crystal, space group, system, method, remark, result
LaRhNiSnSb, No. 129, -2% isotropic strain within the (100) plane, PET-OMat-S (machine-learned potential), -, strain-induced change in total energy 9.230 meV/atom; mean biaxial stress (tension positive) -3.688 GPa
CaNiF6, No. 148, +3.6% isotropic strain within the (11-20) plane, MACE-MPA-0 (machine-learned potential), -, strain-induced change in total energy 5.109 meV/atom; mean biaxial stress (tension positive) 1.536 GPa
Cu2GeSSe2, No. 36, shear strain of +3.38% between the [100] and [010] directions, r²SCAN, -, strain-induced change in total energy 2.257 meV/atom; shearing stress (τ) 1.040 GPa
CuInBr4, C2/m, "+2.4% biaxial strain in the (100) plane, other dimensions held", PET-MAD-S 1.6+D3(BJ) (machine-learned potential), -, strain-induced change in total energy 6.881 meV/atom; mean biaxial stress (tension positive) 1.657 GPa
Sc4FeAl3, No. 123, +1.6% isotropic strain within the (001) plane, PBEsol, doubtful, strain-induced change in total energy 3.146 meV/atom
CuGaSnSe4, No. 82, -1% isotropic strain within the (001) plane, PBEsol, -, strain-induced change in total energy 0.966 meV/atom; mean biaxial stress (tension positive) -0.591 GPa
NiAg5In4, No. 12, +2.4% isotropic strain within the (001) plane, HSEsol, doubtful, strain-induced change in total energy 7.020 meV/atom
Mn2Hf3Si4, C2/m, +0.75% biaxial strain in the (001) plane, PET-OMAD-S (machine-learned potential), -, strain-induced change in total energy 1.797 meV/atom; mean biaxial stress (tension positive) 2.511 GPa
Ba2SnTiO6, Fm-3m, "-4.5% uniaxial strain along [110], other dimensions held", r²SCAN, -, strain-induced change in total energy 30.64 meV/atom; uniaxial tensile stress (negative in compression) -16.49 GPa
anatase (TiO2), -, "+2% biaxial strain parallel to (001), zero out-of-plane strain", PET-OMat-S (machine-learned potential), -, strain-induced change in total energy 12.96 meV/atom; mean biaxial stress (tension positive) 8.370 GPa
C10HgMn2O10, No. 2, +1.5% isotropic strain within the (010) plane, r2SCAN+rVV10, -, strain-induced change in total energy 0.436 meV/atom; mean biaxial stress (tension positive) 0.323 GPa
Ru, -, -0.8% isotropic strain within the (0001) plane, CHGNet 0.3.0 (machine-learned potential), -, strain-induced change in total energy 1.694 meV/atom; mean biaxial stress (tension positive) -2.419 GPa